DFT results

1. ordered Ge0.25Si0.75 (P-4m2, #115), Pt(Si), an ordered alloy, on the 1c site with 4 Si neighbours at a mean 2.36 Å: DFT (r2SCAN) Pt–Si nearest-neighbour bond length for charge -1 2.32 angstrom, Δr(Pt) from the lattice site, q = -1 0.16 angstrom
2. 4H-SiC, Pt(C), on the 2a site with 4 Si neighbours at a mean 1.89 Å: DD-RSH-CAM Pt–Si nearest-neighbour bond length for charge -1 2.22 angstrom, Δr(Pt) from the lattice site, q = -1 0.41 angstrom
3. diamond cubic Si (Fd-3m), interstitial Pt: hybrid DFT (HSE06) Pt–Si nearest-neighbour bond length for charge 0 2.38 angstrom